a collision-limit estimate on ωB97M(2)//PBE0-D3(BJ) predicts that the gas-phase reaction TeH(OMe) → TeH + OMe (remark: not checked against measurements; spin-orbit coupling is treated only roughly) has an upper bound on log10(k∞/s⁻¹) at 200 °C of -5.5, an upper bound on log10(k∞/s⁻¹) at 300 °C of -1.6 and an upper bound on log10(k∞/s⁻¹) at 400 °C of 1.1.